Crystal	Space group	Case	Theory	Theoretical smallest direct gap [eV]
W2ScNaO8	P-3m1, No. 164	keeping the NaAlW2O8 lattice	MS0	4.577